DFT results

Task: estimate the DFT (r2SCAN) result for MnCo$_5$Al$_4$ (P4/mmm, no. 123).
Answer: Wulff shape elongation 1.02, Wulff shape flatness 1, average surface energy of the equilibrium crystal shape 2.385 J/m^2, ΔE$_f$ (5 nm particle) -0.233 eV atom⁻¹ and sphericity of the equilibrium crystal shape 0.93

Q: What does DFT (r2SCAN) give for YNi$_2$Si$_2$ (I4/mmm, no. 139)?
A: The Wulff shape elongation is 1, the Wulff shape flatness is 1.25, the average surface energy of the equilibrium crystal shape is 1.71 J/m^2, the ΔE$_f$ (5 nm particle) is -0.671 eV atom⁻¹ and the sphericity of the equilibrium crystal shape is 0.93.

Q: What does r2SCAN+rVV10 give for ordered CdTe$_{0.25}$Se$_{0.75}$ (P-43m, no. 215)?
A: The Wulff shape elongation is 1, the Wulff shape flatness is 1, the average surface energy of the equilibrium crystal shape is 0.439 J/m^2, the ΔE$_f$ (5 nm particle) is -0.556 eV atom⁻¹ and the sphericity of the equilibrium crystal shape is 0.92.

Q: What does DFT (r2SCAN) give for Ni$_{13}$ZnGe$_8$ (P3$_1$21, no. 152)?
A: The Wulff shape elongation is 1.07, the Wulff shape flatness is 1, the area fraction of the dominant facet family in the Wulff shape is 42 %, the average surface energy of the equilibrium crystal shape is 1.46 J/m^2, the ΔE$_f$ (5 nm particle) is -0.118 eV atom⁻¹ and the sphericity of the equilibrium crystal shape is 0.94.

Q: What does DFT (r2SCAN) give for CaY$_2$Ge$_4$O$_{12}$ (Cmme, no. 67)?
A: The Wulff shape elongation is 1.074, the Wulff shape flatness is 1.04, the area fraction of the dominant facet family in the Wulff shape is 27 %, the average surface energy of the equilibrium crystal shape is 1.27 J/m^2, the ΔE$_f$ (5 nm particle) is -2.466 eV atom⁻¹ and the sphericity of the equilibrium crystal shape is 0.95.

Q: What does DFT (r2SCAN) give for Zr$_3$GeN$_2$ (P6$_3$/mmc, no. 194)?
A: The Wulff shape elongation is 1.44, the Wulff shape flatness is 1, the area fraction of the dominant facet family in the Wulff shape is 39 %, the average surface energy of the equilibrium crystal shape is 1.75 J/m^2, the ΔE$_f$ (5 nm particle) is -1.287 eV atom⁻¹ and the sphericity of the equilibrium crystal shape is 0.93.

Q: What does DFT (r2SCAN) give for Y$_2$Cr$_2$O$_7$ (Fd-3m, no. 227)?
A: The Wulff shape elongation is 1.07, the Wulff shape flatness is 1, the area fraction of the dominant facet family in the Wulff shape is 44 %, the average surface energy of the equilibrium crystal shape is 1.01 J/m^2, the ΔE$_f$ (5 nm particle) is -2.876 eV atom⁻¹ and the sphericity of the equilibrium crystal shape is 0.914.

Q: What does r2SCAN+rVV10 give for Gd6WO12 (R-3)?
A: The Wulff shape elongation is 1, the Wulff shape flatness is 1.1, the area fraction of the dominant facet family in the Wulff shape is 63 %, the average surface energy of the equilibrium crystal shape is 1.13 J/m^2, the ΔE$_f$ (5 nm particle) is -3.435 eV atom⁻¹ and the sphericity of the equilibrium crystal shape is 0.866.

Task: estimate the DFT (r2SCAN) result for monoclinic AlNbO$_4$.
Answer: Wulff shape elongation 1.048, Wulff shape flatness 1.06, area fraction of the dominant facet family in the Wulff shape 29 %, average surface energy of the equilibrium crystal shape 0.95 J/m^2, ΔE$_f$ (5 nm particle) -2.994 eV atom⁻¹ and sphericity of the equilibrium crystal shape 0.87

Q: What does r2SCAN+rVV10 give for Ba4Mg3Al5 (P63/mmc) (remark: with most of the surface rearranged)?
A: The Wulff shape elongation is 1.02, the Wulff shape flatness is 1, the area fraction of the dominant facet family in the Wulff shape is 22 %, the average surface energy of the equilibrium crystal shape is 0.71 J/m^2, the ΔE$_f$ (5 nm particle) is -0.052 eV atom⁻¹ and the sphericity of the equilibrium crystal shape is 0.98.

Q: What does DFT (r2SCAN) give for LaYO$_2$ (R-3m, no. 166) (remark: with most of the surface rearranged)?
A: The Wulff shape elongation is 1.25, the Wulff shape flatness is 1, the area fraction of the dominant facet family in the Wulff shape is 42 %, the average surface energy of the equilibrium crystal shape is 0.798 J/m^2, the ΔE$_f$ (5 nm particle) is -2.933 eV atom⁻¹ and the sphericity of the equilibrium crystal shape is 0.94.

Q: What does DFT (r2SCAN) give for NpRu$_6$Ga$_5$ (Cmmm, no. 65)?
A: The Wulff shape elongation is 1.05, the Wulff shape flatness is 1.019, the average surface energy of the equilibrium crystal shape is 1.65 J/m^2, the ΔE$_f$ (5 nm particle) is -0.197 eV atom⁻¹ and the sphericity of the equilibrium crystal shape is 0.94.

Task: estimate the r2SCAN+rVV10 result for Ba2GeAs2 (P21/c).
Answer: Wulff shape elongation 1.02, Wulff shape flatness 1.08, area fraction of the dominant facet family in the Wulff shape 21 %, average surface energy of the equilibrium crystal shape 0.65 J/m^2, ΔE$_f$ (5 nm particle) -0.951 eV atom⁻¹ and sphericity of the equilibrium crystal shape 0.94

Task: estimate the DFT (r2SCAN) result for orthorhombic perovskite LaScO$_3$.
Answer: Wulff shape elongation 1.02, Wulff shape flatness 1.02, area fraction of the dominant facet family in the Wulff shape 59 %, average surface energy of the equilibrium crystal shape 1.275 J/m^2, ΔE$_f$ (5 nm particle) -3.696 eV atom⁻¹ and sphericity of the equilibrium crystal shape 0.93

Task: estimate the DFT (r2SCAN) result for Zr4Zn2O (C2/m).
Answer: Wulff shape elongation 1.02, Wulff shape flatness 1.11, area fraction of the dominant facet family in the Wulff shape 22 %, average surface energy of the equilibrium crystal shape 1.69 J/m^2, ΔE$_f$ (5 nm particle) -0.783 eV atom⁻¹ and sphericity of the equilibrium crystal shape 0.95

Q: What does r2SCAN+rVV10 give for K$_2$Cd$_6$Sn$_3$ (P-62m, no. 189)?
A: The Wulff shape elongation is 1.45, the Wulff shape flatness is 1, the area fraction of the dominant facet family in the Wulff shape is 60 %, the average surface energy of the equilibrium crystal shape is 0.52 J/m^2, the ΔE$_f$ (5 nm particle) is -0.026 eV atom⁻¹ and the sphericity of the equilibrium crystal shape is 0.92.

Q: What does DFT (r2SCAN) give for ScOsGe (P-62m, no. 189)?
A: The Wulff shape elongation is 1, the Wulff shape flatness is 1.16, the average surface energy of the equilibrium crystal shape is 2.017 J/m^2, the ΔE$_f$ (5 nm particle) is -0.441 eV atom⁻¹ and the sphericity of the equilibrium crystal shape is 0.95.

Task: estimate the DFT (r2SCAN) result for Hf$_4$BN$_2$ (Cmcm, no. 63).
Answer: Wulff shape elongation 1.02, Wulff shape flatness 1.02, area fraction of the dominant facet family in the Wulff shape 37 %, average surface energy of the equilibrium crystal shape 2.191 J/m^2, ΔE$_f$ (5 nm particle) -1.093 eV atom⁻¹ and sphericity of the equilibrium crystal shape 0.93

Q: What does r2SCAN+rVV10 give for Sc$_{12}$Ni$_6$Te (Im-3, no. 204)?
A: The Wulff shape elongation is 1, the Wulff shape flatness is 1, the average surface energy of the equilibrium crystal shape is 1.39 J/m^2, the ΔE$_f$ (5 nm particle) is -0.224 eV atom⁻¹, the sphericity of the equilibrium crystal shape is 0.95 and the contribution of {100} to the surface area of the equilibrium crystal shape (ECS) is 0.0 %.

Q: What does r2SCAN+rVV10 give for In$_2$BiTe (R-3m, no. 166)?
A: The Wulff shape elongation is 1, the Wulff shape flatness is 1.01, the average surface energy of the equilibrium crystal shape is 0.41 J/m^2 and the ΔE$_f$ (5 nm particle) is -0.086 eV atom⁻¹.

Q: What does r2SCAN+rVV10 give for CsSc$_2$Br$_6$ (C2/m, no. 12)?
A: The Wulff shape elongation is 1.26, the Wulff shape flatness is 1.08, the area fraction of the dominant facet family in the Wulff shape is 37 %, the average surface energy of the equilibrium crystal shape is 0.21 J/m^2, the ΔE$_f$ (5 nm particle) is -1.858 eV atom⁻¹ and the sphericity of the equilibrium crystal shape is 0.911.

Q: What does r2SCAN+rVV10 give for Lu2Ir (Pnma)?
A: The Wulff shape elongation is 1.06, the Wulff shape flatness is 1.035, the area fraction of the dominant facet family in the Wulff shape is 22 %, the average surface energy of the equilibrium crystal shape is 1.44 J/m^2, the ΔE$_f$ (5 nm particle) is -0.562 eV atom⁻¹ and the sphericity of the equilibrium crystal shape is 0.96.

Task: estimate the DFT (r2SCAN) result for Ti2PbC (P63/mmc).
Answer: Wulff shape elongation 1, Wulff shape flatness 1.03, area fraction of the dominant facet family in the Wulff shape 45 %, average surface energy of the equilibrium crystal shape 1.50 J/m^2, ΔE$_f$ (5 nm particle) -0.494 eV atom⁻¹ and sphericity of the equilibrium crystal shape 0.94

Task: estimate the DFT (r2SCAN) result for CuHf6N4 (Cmcm).
Answer: Wulff shape elongation 1.12, Wulff shape flatness 1.039, area fraction of the dominant facet family in the Wulff shape 49 %, average surface energy of the equilibrium crystal shape 2.00 J/m^2, ΔE$_f$ (5 nm particle) -1.243 eV atom⁻¹ and sphericity of the equilibrium crystal shape 0.89

Q: What does DFT (r2SCAN) give for MoCoGe (Pnma)?
A: The Wulff shape elongation is 1.01, the Wulff shape flatness is 1.01, the average surface energy of the equilibrium crystal shape is 1.858 J/m^2 and the ΔE$_f$ (5 nm particle) is 0.139 eV atom⁻¹.

Task: estimate the DFT (r2SCAN) result for Nd$_4$InSe$_3$ (I4/mmm, no. 139).
Answer: Wulff shape elongation 1.04, Wulff shape flatness 1, average surface energy of the equilibrium crystal shape 0.62 J/m^2, ΔE$_f$ (5 nm particle) -1.596 eV atom⁻¹, sphericity of the equilibrium crystal shape 0.81 and contribution of {001} to the surface area of the equilibrium crystal shape (ECS) 32.4 %

Q: What does DFT (r2SCAN) give for GdGa$_6$ (P4/nbm, no. 125)?
A: The Wulff shape elongation is 1.26, the Wulff shape flatness is 1, the average surface energy of the equilibrium crystal shape is 0.826 J/m^2, the ΔE$_f$ (5 nm particle) is -0.218 eV atom⁻¹ and the sphericity of the equilibrium crystal shape is 0.93.

Q: What does r2SCAN+rVV10 give for Zr$_8$In (I4/mmm, no. 139)?
A: The Wulff shape elongation is 1.02, the Wulff shape flatness is 1, the area fraction of the dominant facet family in the Wulff shape is 36 %, the average surface energy of the equilibrium crystal shape is 1.84 J/m^2, the ΔE$_f$ (5 nm particle) is 0.228 eV atom⁻¹ and the sphericity of the equilibrium crystal shape is 0.96.

Task: estimate the r2SCAN+rVV10 result for Sc$_4$GeSe$_3$ (I4/mmm, no. 139).
Answer: Wulff shape elongation 1.05, Wulff shape flatness 1, average surface energy of the equilibrium crystal shape 0.80 J/m^2, ΔE$_f$ (5 nm particle) -1.541 eV atom⁻¹ and sphericity of the equilibrium crystal shape 0.82

Task: estimate the DFT (r2SCAN) result for Zr$_4$Os$_2$N (Fd-3m, no. 227).
Answer: Wulff shape elongation 1, Wulff shape flatness 1, average surface energy of the equilibrium crystal shape 2.307 J/m^2, ΔE$_f$ (5 nm particle) -0.619 eV atom⁻¹ and sphericity of the equilibrium crystal shape 0.99

Task: estimate the r2SCAN+rVV10 result for HfGe$_2$O$_6$ (C2/c, no. 15).
Answer: Wulff shape elongation 1.09, Wulff shape flatness 1.11, area fraction of the dominant facet family in the Wulff shape 43 %, average surface energy of the equilibrium crystal shape 1.04 J/m^2, ΔE$_f$ (5 nm particle) -2.343 eV atom⁻¹ and sphericity of the equilibrium crystal shape 0.885

Q: What does DFT (r2SCAN) give for Ba$_3$Mn$_2$O$_8$ (R-3m, no. 166)?
A: The Wulff shape elongation is 1, the Wulff shape flatness is 1.26, the area fraction of the dominant facet family in the Wulff shape is 25 %, the average surface energy of the equilibrium crystal shape is 0.62 J/m^2, the ΔE$_f$ (5 nm particle) is -2.484 eV atom⁻¹ and the sphericity of the equilibrium crystal shape is 0.942.